Formula & Space group & Method & Remark & Result \\
\hline
MnV2B2 & Immm, orthorhombic & r2SCAN meta-GGA & metallic, and in good metals electrons carry most of the heat & bulk over shear modulus 1.16; longitudinal sound speed 8.70 km/s; transverse sound speed 5.51 km/s; mean sound speed 6.06 km/s; Debye temperature 850 K; minimum lattice thermal conductivity 2.4 W/(m K) \\
Zn4Mg5 & P63/mcm, hexagonal & r2SCAN meta-GGA & - & interband ε2 (3 eV) 5.1; interband ε2 (5 eV) 1.1 \\
La4MgIn3 & I4/mmm & r2SCAN meta-GGA & - & nearest neighbours (La–In) 3.40 Å; nearest neighbours (La–Mg) 3.44 Å \\
Y8P3Te3Se & R-3m, rhombohedral & r2SCAN+rVV10 & - & elastic constant (C11) 136 GPa; elastic constant (C12) 35.8 GPa; elastic constant (C13) 51.1 GPa; elastic constant (C33) 109 GPa; elastic constant (C44) 57.3 GPa; elastic constant (C14) -20.9 GPa \\
C4H16Cl6N2Sn & Pnnm, orthorhombic & r2SCAN+rVV10 & - & computed least direct gap 3.39 eV; computed band gap with spin-orbit coupling 3.39 eV \\
RhMgGe & P4/nmm, tetragonal & r2SCAN meta-GGA & - & absorption of a small sphere in water (400 to 700 nm) 20 μm²/μm³; absorption of a small sphere in water (700 to 1350 nm) 7.2 μm²/μm³ \\
GaPdSb & P42/mmc, tetragonal & r2SCAN meta-GGA & - & electrons per atom (filled shells, Pd 4d) 9.3; band centre from the Fermi level (filled shells, Pd 4d) -3.94 eV; electrons per atom (filled shells, Ga 4s) 1.3; band centre from the Fermi level (filled shells, Ga 4s) -6.10 eV; electrons per atom (filled shells, Ga 4p) 1.9; band centre from the Fermi level (filled shells, Ga 4p) -3.84 eV \\
Mn7F16 & R-3, rhombohedral & r2SCAN+U & - & bulk modulus 70 GPa \\
SnCdRb2O4 & I-4, tetragonal & r2SCAN shifted to the HSE06 gap & - & refractive index at 589 nm (across c) 1.85; refractive index at 589 nm (along c) 1.81 \\
Zr5CS5 & C2/m, monoclinic & r2SCAN meta-GGA & - & volume 18.4 Å³/atom \\
Co4MgO8 & C2/m, monoclinic & r2SCAN+U & - & bulk modulus 115 GPa \\
CaScB12 & P4/mmm & r2SCAN meta-GGA & - & resistivity times mean free path along worst axis 53.1 ×10⁻¹⁶ Ω m² \\
CdCu2Ce2 & C2/m, monoclinic & r2SCAN meta-GGA & - & mean Bader basin volume (Ce) 23.3 Å³; mean Bader basin volume (Cu) 19.4 Å³; mean Bader basin volume (Cd) 30.8 Å³ \\
AuCuLa2 & Amm2, orthorhombic & r2SCAN meta-GGA & - & absorption of a small sphere in water (400 to 700 nm) 28 μm²/μm³; absorption of a small sphere in water (700 to 1350 nm) 5.3 μm²/μm³ \\
CuCaSrGeSi2 & Fmmm, orthorhombic & r2SCAN meta-GGA & - & plasma frequency 1.90 eV; rms Fermi velocity 4.78 ×10⁵ m/s; resistivity times mean free path 66.5 ×10⁻¹⁶ Ω m²; lowest plasma frequency 1.46 eV; highest plasma frequency 2.43 eV; resistivity times mean free path along best axis 42.2 ×10⁻¹⁶ Ω m² \\
SnY5Te4 & I4/m, tetragonal & r2SCAN+rVV10 & - & electrons per atom (filled shells, Y 4d) 2.2; band centre from the Fermi level (filled shells, Y 4d) -3.26 eV; electrons per atom (filled shells, Sn 5s) 1.3; band centre from the Fermi level (filled shells, Sn 5s) -7.87 eV; electrons per atom (filled shells, Sn 5p) 3.3; band centre from the Fermi level (filled shells, Sn 5p) -2.15 eV \\
Cr4LaN4 & I4/m, tetragonal & r2SCAN meta-GGA & - & energy of formation -0.84 eV/atom \\
Al9Mg2Y & R-3m, rhombohedral & r2SCAN meta-GGA & - & width of hyperbolic range 0.00 eV; mean interband ε2 from 800 to 2500 nm 80 \\
SrH2BrF8 & P-1, triclinic & r2SCAN meta-GGA & - & electron density of states mass 19 m_e; effective density of conduction states at 300 K 2.2e+21 per cm³; distance to the next conduction band of its spin 3.46 eV; hole density of states mass 23 m_e; effective density of valence states at 300 K 2.7e+21 per cm³; distance to the next valence band of its spin 0.58 eV \\
C7H12Cl2O & P-1 & r2SCAN+rVV10 & - & hole mass (at 25° from [1−1−1]) 23 m_e \\
Ag5Pt3Ba16 & Cm, monoclinic & r2SCAN meta-GGA & - & electrons per atom (filled shells, Ba 5p) 6.0; band centre from the Fermi level (filled shells, Ba 5p) -14.56 eV; electrons per atom (filled shells, Pt 5d) 9.5; band centre from the Fermi level (filled shells, Pt 5d) -3.10 eV; electrons per atom (filled shells, Ag 4d) 9.9; band centre from the Fermi level (filled shells, Ag 4d) -5.22 eV \\
antiperovskite SnLa3N & - & r2SCAN+rVV10 & - & states at the Fermi level 0.62 per eV per atom \\
Sr2YVO6 & C2/m & r2SCAN shifted to the HSE06 gap & - & onset of direct absorption at 1 per μm 3.32 eV; computed onset above band gap 0.32 eV; onset of direct absorption at 10 per μm 3.44 eV; direct absorption at 589 nm 0.00 per μm; efficiency of an ideal solar cell 0.5 μm thick by direct absorption 2.3 % \\
MnSnSb & Fmmm & r2SCAN meta-GGA & - & states at the Fermi level per eV per atom of its element (Mn 3d) 0.56; states at the Fermi level per eV per atom of its element (Sn 5s) 0.048; states at the Fermi level per eV per atom of its element (Sn 5p) 0.37; states at the Fermi level per eV per atom of its element (Sb 5s) 0.035; states at the Fermi level per eV per atom of its element (Sb 5p) 0.37 \\